DFT results

We ran r2SCAN ΔSCF on r2SCAN+rVV10 geometries on a C atom (bonded to 3 H and O) of intact adsorbed MeOH on fluorinated monoclinic HfO2(-111) surface (18.3 F/nm²) (coverage 0.76 per nm²) (remark: not checked against measurements; the surface is metastable, as it has a lower form; a bond of the surface opens) and found that its C 1s binding energy shift relative to C bonded to 3 H and O in gas-phase methanol is 0.47 eV, its initial-state part of the C 1s shift (relative to C bonded to 3 H and O in gaseous MeOH) is 1.74 eV and its final-state (screening) part of the C 1s shift (relative to C bonded to 3 H and O in gaseous MeOH) is -1.27 eV.

We ran PBEsol on HSE06 geometries on Al on Ti's site next to a vacancy of O in anatase TiO2 [I41/amd] (charge +2, spin 1/2, about C1 symmetry, nucleus: Al with 5 O at 1.77 to 1.86 Å, part of the defect, 5.69 Å from the atom with the most spin) (remark: the defect's images may have set the spin's place; the isotropic part lacks core polarization) and found that its ²⁷Al Fermi contact coupling A_iso is -0.26 MHz and its ²⁷Al anisotropic hyperfine constant b (A∥ = a + 2b) is 0.08 MHz.

When an O atom (bonded to 3 Ga; 3.84 Å from the defect) at an O vacancy holding two H (charge +2; as one H on metal and a hydroxyl; the missing O was bonded to 4 Ga; nearest metals Ga at 1.8 Å, Ga at 2.1 Å, Ga at 2.2 Å, Ga at 2.4 Å and Ga at 3.3 Å) in amorphous Ga2O3 is calculated with r2SCAN (remark: not checked against measurements; a learned potential made the glass; without the cell's charged background, about 0.2 eV higher per unit of positive charge; with the core hole its sign may differ), the O 1s XPS binding energy shift (initial-state approximation) referenced to the mean of all O sites in the defect-free film is 0.13 eV and the initial-state ΔBE(O 1s) vs. the same atom without the defect is 0.15 eV.

When an ordered monolayer of the thiol C4H10S (R-SH → RS* + ½ H2, R = butyl) on clean Ni(111) is calculated with BEEF-vdW on rev-vdW-DF2 geometries (remark: this kind of calculation missed its lab check), the optimal packing density among 3.85, 4.81 and 5.5 (lowest energy per molecule) is 4.81 molecules/nm².

We ran ωB97M-V/SMD//B3LYP-D4 on the fourth transition state in the aqueous cleavage of the Si-N bond of Si(NH2)(OH)2-NHSiH3 (a cluster model of silicon nitride) by acid hydrolysis with H3O⁺ (3 further explicit waters, etchant at 1 mol/L, associative path; at this point: Si-N breaks) and found that its Wiberg bond index of the Si–N bond to the leaving group is 0.09, its IAO-derived charge of the silicon center is 1.91 e and its intrinsic atomic orbital (IAO) charge of the departing nitrogen is -1.01 e.

When Te replacing O in monoclinic ZrO2 [P2_1/c, monoclinic] (on the O site with 4 Zr neighbours at a mean 2.21 Å, net spin 0 μB at charge +4 and 1 μB at charge +3) is calculated with HISS (remark: it has rearranged away from the named sites; one charge is never the lowest (negative U); an unsure charge correction; such barriers missed their lab check, and real ones can be far lower), the classical electron capture barrier at charge +4 from the configuration coordinate diagram is 0.38 eV and the Marcus electron-capture barrier, q = +4 is 0.14 eV.

We ran r2SCAN ΔSCF on an O atom (bonded to 3 Al at 1.81 to 1.82 Å; 3.7 Å into the amorphous Al2O3 from the electrode's outer plane) in a stack of amorphous Al2O3 capacitor with TaN(001) electrodes and 4.8 excess O atoms per nm² (remark: atoms' shifts narrowly missed their lab check; one small model of the interface; the stack has a lower, rebuilt form; the oxide's binding energies are probably too high) and found that its Fermi-level-referenced O 1s binding energy (calibrated with one measured line) is 532.47 eV.

We ran B2GP-PLYP-D3(BJ)//ωB97X-D3(BJ) on gaseous AuCl(PH3) (name: chloro(phosphine)gold) (remark: not checked against measurements) and found that its vertical ionization potential is 9.59 eV, its adiabatic ionisation potential (AIP) is 9.50 eV and its E(neutral) − E(anion) with both at the neutral equilibrium geometry is 0.26 eV.

When the gas-phase dissociative ionization e⁻ + AsCl2(NCO) → AsCl(NCO)⁺ + Cl + 2 e⁻ is calculated with PBE0-D3(BJ)//ωB97X-D3(BJ) (remark: not checked against measurements), the thermodynamic threshold energy at 0 K is 11.55 eV.

When aqueous [MoO2(C7H5O3)(OH)(H2O)] (octahedral, singlet, ligand bound by 1 carboxyl O and 1 phenolic O, protonated at carboxyl O; ligand, in any protonation state: salicylate) is calculated with B3LYP-D4/C-PCM with 12 explicit outer waters, the nHB accepted from outer-shell waters is 3.

When the gas-phase reaction MoCp2H2 → MoCp2 + H2 is calculated with r2SCAN-D4//PBE0-D3(BJ) (remark: not checked against measurements), the reaction enthalpy change, ΔH_rxn (298 K) is 114.3 kJ mol⁻¹.

We ran r2SCAN + T-matrix and Boltzmann transport on Ni on Mg's site in MgO [Fm-3m] (neutral, 2 unpaired electrons, 1e20 defects/cm³) (remark: this method missed its lab check; leaves out scattering by the defect's spin or reorientation) and found that its average phonon-defect relaxation rate 1/τ at 2 THz, mass mismatch only is 0.21 ns⁻¹, its average phonon-defect relaxation rate 1/τ at 3 THz, mass mismatch only is 1.5 ns⁻¹, its average phonon-defect relaxation rate 1/τ at 4 THz, mass mismatch only is 7.8 ns⁻¹, its average phonon-defect relaxation rate 1/τ at 6 THz, mass mismatch only is 150 ns⁻¹, its average phonon-defect relaxation rate 1/τ at 8 THz, mass mismatch only is 41 ns⁻¹ and its average phonon-defect relaxation rate 1/τ at 12 THz, mass mismatch only is 18 ns⁻¹.

When (Mg, Zr) co-doped layered hexagonal AlN with 16.7% Mg and 16.7% Zr on the cation sites, layers held flat (stress-free, one quasi-random Al32Mg8Zr8N48 cell) is calculated with r2SCAN+rVV10, the effective coordination number of N is 4.5 and the average bond length of N is 2.004 angstrom.

We ran HSE06 on r2SCAN geometries on an In atom (bonded to 5 O at 2.05 to 2.39 Å) in amorphous InGaZnO4 quenched at 270 K/ps (defect-free, quenched sample 5) (remark: such values missed their lab check, which had only other elements; a learned potential made the glass) and found that its indium-115 quadrupolar coupling C_Q is 369 MHz.

When an O atom (of a hydroxyl; neighbours Ga at 1.89 Å (which has 4 O), In at 2.22 Å (6 O); H at 0.966 Å; 0.97 Å from the defect) at interstitial H (charge +1; as a hydroxyl; nearest metals Ga at 2.5 Å, In at 2.7 Å, In at 3.0 Å, In at 3.3 Å and Zn at 3.5 Å) in In-Ga-Zn oxide (amorphous, 2:1:1 metal atomic ratio) is calculated with HSE06 on r2SCAN geometries (remark: such values missed their lab check; a learned potential made the glass; the sign means little, as η is near 1), the NQCC C_Q for ¹⁷O is 6.32 MHz and the quadrupole asymmetry parameter η is 0.98.

We ran LDA on vacancy-compensated Gd-doped Pca2₁ HfO2, Gd on 6.25% of cation sites and vacancies on 1.56% of O sites ((001) film at -3% biaxial strain, one quasi-random Hf30Gd2O63 cell) (remark: not checked against measurements) and found that its εr^S (static, mean) is 20.2, its static dielectric constant perpendicular to the film plane at constant strain is 22.1, its orientationally averaged ε∞ is 5.15, its κ along the long axis a (static, fixed strain) is 17.5, its static dielectric tensor component ε22 at constant strain is 21.0 and its ε33^S (static, polar axis c) is 22.1.